{"compound": "Cu3Al", "space_group": "Pmmn", "system": "Au incorporated on the Al sublattice, 1 in 8", "method": "HSEsol", "density of states within about 0.4 eV of the Fermi level [states/eV per atom]": 0.244}
{"compound": "rock-salt zirconium mononitride", "system": "Sb incorporated on the Zr sublattice, 1 in 16", "method": "r²SCAN", "density of states within about 0.4 eV of the Fermi level [states/eV per atom]": 0.304}
{"compound": "RhPt2Ga2", "space_group": "P-3m1", "method": "HSE", "density of states within about 0.4 eV of the Fermi level [states/eV per atom]": 0.171}
{"compound": "HfVAl2", "space_group": "P4/mmm", "method": "vdW-DF-C09", "density of states within about 0.4 eV of the Fermi level [states/eV per atom]": 0.792}
{"compound": "Ti2AlC MAX phase", "system": "Ir incorporated on the Al sublattice, 25% Ir", "method": "vdW-DF3-opt1", "density of states within about 0.4 eV of the Fermi level [states/eV per atom]": 0.482}
{"compound": "SrNi2Sb2", "space_group": "P4/nmm", "system": "neutral Ni vacancy (5-fold site), 30-atom cell", "method": "HSE", "density of states within about 0.4 eV of the Fermi level [states/eV per atom]": 0.416}
{"compound": "HfNi4Al3", "space_group": "R-3m", "system": "neutral Ni vacancy (next to 5 Al, 3 Hf and 6 Ni), 32-atom cell", "method": "HSE", "density of states within about 0.4 eV of the Fermi level [states/eV per atom]": 0.374}
{"compound": "Hf3Zn3N", "space_group": "Fd-3m", "method": "vdW-DF", "density of states within about 0.4 eV of the Fermi level [states/eV per atom]": 0.595}
{"compound": "CoAu3Al6", "space_group": "P3m1", "method": "GGA-PBEsol", "density of states within about 0.4 eV of the Fermi level [states/eV per atom]": 0.245}
{"compound": "Au3Zn", "space_group": "R-3m", "system": "Pt incorporated on the Au sublattice (next to 9 Au and 3 Zn), 3.7% Pt", "method": "r²SCAN", "density of states within about 0.4 eV of the Fermi level [states/eV per atom]": 0.267}
{"compound": "MgCu4Bi", "space_group": "F-43m", "system": "Sn incorporated on the Bi sublattice, 12.5% Sn", "method": "HSE", "density of states within about 0.4 eV of the Fermi level [states/eV per atom]": 0.255}
{"compound": "FeAl6", "space_group": "Cmcm", "method": "TM", "density of states within about 0.4 eV of the Fermi level [states/eV per atom]": 0.334}